Calculated properties

DFT-r2SCAN predicts that the (001) face of Ca2MgIr2 (Immm) has a work function of 2.07 eV. DFT-r2SCAN predicts that the (110) face of ScAu2Al (Fm-3m) has a surface energy γ of 1.19 J/m2. DFT-r2SCAN gives Y2Ir2Cd (Immm) a cell volume per atom of 21.4 Å3/atom. r2SCAN+rVV10 gives beta-V2O5 a modulus of rigidity (G) of 48 GPa and an elastic modulus of 115 GPa. DFT-r2SCAN predicts that LiSc2Re (Fm-3m) has a theoretical Eg of 0.00 eV. r2SCAN+rVV10 predicts that ZrCu2Zn (Fm-3m) has a modulus of rigidity (G) of 52 GPa and an elastic modulus of 138 GPa. r2SCAN+rVV10 gives the (112) face of BaRhIn2 (Cmcm) a work function of 3.26 eV. r2SCAN+rVV10 predicts that Zn3Al (I4/mmm) has a magnetization M of 0.00 μB per atom. DFT (LDA) predicts that the (10-11) face of hexagonal TaB2 has a work function of 4.75 eV. Experiment gives TaB2 (P6/mmm) a work function of 4.09 eV (298 K). DFT-r2SCAN gives Zn16SeS15 (I-43m) a ΔEf of -0.97 eV atom⁻¹. r2SCAN+rVV10 gives Sr2CuO2Br (R-3m) a ρ of 4.43 g cm⁻³ and an E_coh per atom of 4.83 eV atom⁻¹. DFT-r2SCAN predicts that the (201) surface of Sc2Au (Pnma) has a surface energy γ of 1.49 J/m2. r2SCAN+rVV10 gives the (021) face of LaRhIn2 (Cmcm) a surface energy γ of 1.14 J/m2. DFT-r2SCAN gives the (102) surface of ThMg2Sn2 (P4/mmm) a surface energy γ of 0.70 J/m2. DFT-HSE06 predicts that Na7Lu8MgS16 (R-3m) has a theoretical Eg of 0.00 eV. r2SCAN+rVV10 gives the (100) face of inverse perovskite Ba3PbO a surface energy γ of 0.74 J/m2.